Calculated properties

[PBE] Ni-Zn-Ga compound Ni7Zn3Ga4 (space group No. 146): formation energy from the elements = -0.30 eV/atom
[rSCAN] tantalum tungsten hafnium selenide (TaW2HfSe8) (space group No. 187) (remark: doubtful: it includes the strain energy of another functional's geometry): formation energy from the elements = -0.81 eV/atom
[PBE+D4] Ga4PAs2Sb (space group No. 25) (remark: doubtful: it includes the strain energy of another functional's geometry): formation energy from the elements = -0.23 eV/atom
[r²SCAN] Ti-Mo compound TiMo (space group No. 221): formation energy from the elements = -0.01 eV/atom
[rVV10] cadmium mercury sulfide (CdHg4S5) (space group No. 160) (remark: doubtful: it includes the strain energy of another functional's geometry): formation energy from the elements = -0.26 eV/atom
[LDA] lithium silver copper selenide (LiAgCuSe2) (space group No. 12) (remark: doubtful: it includes the strain energy of another functional's geometry): formation energy from the elements = -0.19 eV/atom
[MACE-MPA-0 (machine-learned potential)] hafnium titanium nitride (HfTi5N6) (space group No. 162): formation energy from the elements = -1.50 eV/atom
[MACE-MPA-0 (machine-learned potential)] zinc tin oxide (ZnSn5O6) (space group No. 8): formation energy from the elements = -1.38 eV/atom